Calculated properties

| compound | case | functional | remark | E_b of the pristine domain wall (same wall area) [eV] |
|---|---|---|---|---|
| La dopant on the Hf site at the 180° (010) domain wall in orthorhombic Pca2_1 HfO2 | tetragonal mode in antiphase across the wall, in-register polar layers (Pbca-like), -1 charge state, defect position (0, 0, 0) in nonpolar parent cell units, one defect every 106 Å² of wall, wall motion via oxygen crossing the cation layer | r²SCAN on r²SCAN+rVV10 geometries | not checked against measurements | 1.609 |
| Al_Hf–V_O pair at the 180° (100) DW in polar o-phase HfO2 (Pca2_1) | with the tetragonal pattern reversed and the polar layers in register, charge +1, defect at (0, 0, 0) and (-0.25, -0.25, 0.25) of the non-polar parent's cell, 3-fold O site, one defect per 51 Å² of wall, wall moving with oxygen crossing the cation plane | r²SCAN on r²SCAN+rVV10 geometries | not checked against measurements | 0.090 |